{"compound": "Ca2Pd2In3", "space_group": "C2/m, No. 12", "system": "(110) slab, 8.0 Å slab", "method": "DFT-PBEsol", "remark": "doubtful", "DOS within ~0.2 eV of E_F [states/eV per atom]": 0.509}
{"compound": "Co3Si", "space_group": "Cmcm", "system": "(001) surface, 10.9 Å film", "method": "r2SCAN+rVV10", "DOS within ~0.2 eV of E_F [states/eV per atom]": 0.519, "largest on-site spin moment [Bohr magnetons]": 2.009}
{"compound": "Ti2TaNi", "space_group": "P4/mmm, No. 123", "system": "(110) slab, 6.3 Å slab", "method": "DFT-PBEsol", "DOS within ~0.2 eV of E_F [states/eV per atom]": 1.266}
{"compound": "stage-2 LiC12", "system": "two-dimensional crystal, 3 monolayers", "method": "DFT (LDA)", "DOS within ~0.2 eV of E_F [states/eV per atom]": 0.139}
{"compound": "Ta2Nb", "space_group": "I4/mmm, No. 139", "system": "(100) slab, 9.8 Å slab", "method": "HISS+SOC", "DOS within ~0.2 eV of E_F [states/eV per atom]": 0.684}
{"compound": "Ag2Cu2In", "space_group": "R-3m, No. 166", "system": "(10-11) slab, 7.5 Å slab", "method": "r2SCAN+D3(BJ)-ATM", "remark": "doubtful", "DOS within ~0.2 eV of E_F [states/eV per atom]": 0.332}
{"compound": "Ti2TaGe6", "space_group": "C222, No. 21", "method": "DFT-PBEsol", "DOS within ~0.2 eV of E_F [states/eV per atom]": 0.331, "G_Hill [GPa]": 106.3, "Young's modulus E in the Hill approximation [GPa]": 255.0, "Hill-averaged Poisson ratio": 0.199, "longitudinal wave velocity of the polycrystalline aggregate [km/s]": 5.788, "aggregate shear-wave velocity V_S [km/s]": 3.548}
{"compound": "VPt2Pd6", "space_group": "Fmmm, No. 69", "method": "r2SCAN+SOC", "DOS within ~0.2 eV of E_F [states/eV per atom]": 1.024}
{"compound": "RhZnSb", "space_group": "F-43m, No. 216", "system": "(110) slab, 4.3 Å slab", "method": "DFT-PBEsol", "remark": "doubtful", "DOS within ~0.2 eV of E_F [states/eV per atom]": 0.736}
{"compound": "NbPd2", "system": "(110)-oriented slab, thickness ~9 Å, Ti replacing the outermost Nb atoms", "method": "HSE12s", "DOS within ~0.2 eV of E_F [states/eV per atom]": 0.441}
{"compound": "ZrTiSe2Te2", "space_group": "Pm, No. 6", "system": "two-dimensional crystal, 2 monolayers", "method": "DFT-r2SCAN", "DOS within ~0.2 eV of E_F [states/eV per atom]": 0.212}
{"compound": "Co2Ni7", "space_group": "P-31m, No. 162", "system": "(11-20) slab, 4.2 Å slab", "method": "DFT (LDA)", "DOS within ~0.2 eV of E_F [states/eV per atom]": 1.709, "near-E_F spin polarization [%]": -76.65, "largest on-site spin moment [Bohr magnetons]": 1.743}